Calculated properties

H2O adsorbed on bare α-Al2O3(0001), coverage 0.73 per nm², intact
functional: HSE06-D3//r²SCAN+rVV10
adsorption energy, defined as E(adsorbate/surface) − E(surface) − E(free adsorbate): -1.38 eV